Crystal  Space group  Case  Functional  Conduction-band effective mass [m0]
Si2CN4  Aea2  +1% uniaxial strain along [010]  WC  0.92